Computed values

At the GGA-PBE level, Se substituting for N in HfZrCN (P3m1) (1 in 9) shows a density of states within about 0.4 eV of the Fermi energy of 0.315 states/eV per atom.